Computed values

InAs, Bi(As), zero net charge
functional: PBEsol
remark: the host's gap nearly or wholly closes in this functional
isotropic on-site force constant of Bi: 8.5 eV/Å²